Calculated properties

* α-cristobalite SiO2(101) with 4.9 single silanols per nm², band of the Si-O stretch of OH bonded to Hf and Si (one mode per cell) at the reacting site after the step O-H* + HfCl4 → O-HfCl3* + HCl, 1.6 nm² cell: r2SCAN+rVV10 (remark: not checked against measurements; the product may have lower forms; less sure, as it couples to atoms that were held) surface-normal component of the infrared intensity per cell 30 km/mol
* interstitial hydrogen near the SiO$_{2}$/Si(111) heterointerface, 2.0 Å into the amorphous SiO2 from interface 1, bonded to 1 O at charge +1, bonded to 1 Si at charge -1, Fermi level at the VBM of Si, against H2 molecules: HISS (remark: one site in one model; its depth differs with its charge; not checked against measurements) defect formation energy in charge state -1 2.41 eV